At the r2SCAN meta-GGA level, melt-quenched amorphous Zr0.59Ta0.34Hf0.07O2.17 (remark: a learned potential made the glass) shows an ε(0) of 22.0. At the r2SCAN meta-GGA level, melt-quenched amorphous In0.59Zn0.41Ox (remark: a learned potential made the glass) shows an ε(0) of 14.7.